Simulation summary

[r²SCAN] amorphous In-Ga oxide (In:Ga = 3:1), O atom (bonded to 3 In and 1 Ga at 1.97 to 2.22 Å), defect-free, quenched sample 3 (remark: such values missed their lab check; a learned potential made the glass): ¹⁷O QCC (C_Q) = -2.90 MHz, electric-field-gradient (EFG) asymmetry η = 0.22
[PBE0-D3(BJ)/SMD//B3LYP-D4] aqueous-phase silicon–germanium bond oxidation of Si(OSiH3)(GeH3)2-GeH3 (a model cluster for SiGe covered by its native oxide) with H2O2 as the oxidant, extra explicit H2O: 3, etchant: 1 mol/L, reaction type: multistep oxidation (remark: this method missed its lab check; in ωB97M-V/SMD it lies below a neighboring minimum, so is no barrier from that side): free energy of TS1 with respect to the isolated reactants at 25 °C (Si–O formation with 2 H transfers) = 80.0 kJ mol⁻¹
[r2SCAN+rVV10//rev-vdW-DF2] adsorbed layer of Cl atoms on Co/Si-terminated CoSi(100), slab cell with a surface area of 1.17 nm² (remark: not checked against measurements; the surface itself rearranges; at best metastable in rev-vdW-DF2; lies above a mixture of thinner and denser layers in rev-vdW-DF2; the energy of spin polarization is rev-vdW-DF2's; may be far too high, as forms that rebuild the surface were set aside; the slab's lower magnetic state isn't used): E_form per adsorbate (mean, 11.9 nm⁻², Cl2(g) reference) = -1.36 eV
[rev-vdW-DF2] HMe-amd adsorbed on Ni(111), HMe-amd: N,N'-dimethylacetamidine (remark: this method missed its lab check): ΔE_ads (negative for stable adsorption) = -1.62 eV, formation energy referenced to gas-phase CH4, NH3 and H2 = 2.92 eV
[r2SCAN+rVV10] Sr-Sn co-doped wurtzite AlN with 12.5% Sr and 12.5% Sn on the cation sites, zero external stress, random alloy modelled by one Al36Sr6Sn6N48 SQS: average effective coordination number of Al = 3.9, mean bond distance of Al to its bonded neighbours = 1.908 Å, average effective coordination number of Sn = 4.0, mean bond distance of Sn to its bonded neighbours = 2.073 Å, average effective coordination number of Sr = 4.1, mean bond distance of Sr to its bonded neighbours = 2.388 Å
[rev-vdW-DF2//r2SCAN+rVV10] NF3 adsorbed on a bare anatase TiO2(101) slab, intact molecule, surface coverage 0.86 nm^-2 (remark: not checked against measurements; at best metastable, as a reacted form is lower in r2SCAN+rVV10): binding energy to the surface (negative if bound) = -0.30 eV
[LDA on r2SCAN+rVV10 geometries] isolated slab with 6 metal-atom layers built from bulk ferroelectric Pca21 HfO2 in the (100) orientation, polar c axis, coverage of 3 H2O per 25 Å² on each face (remark: not checked against measurements; some molecules are loosely bound and turn easily; sensitive to the arrangement of H): unsigned vacuum potential jump ΔV_vac between opposite faces = 0.03 eV
[ωB97M-V/C-PCM//B3LYP-D4] oxidation of the Ge–H bond in the SiGe cluster model Ge(SiH3)2F–H by H2O2 in aqueous solution, 3 extra explicit H2O, [etchant] = 1 M, one-step oxidation, not the lowest path found (remark: this method missed its lab check; probably too high, as this functional overestimates saddles with a long O-O bond; ωB97M-V's barriers for Ge and SiGe are far above those from measured etch rates): ΔG‡ at 25 °C (maximum rise in G from the reactants or any prior minimum) = 163.1 kJ mol⁻¹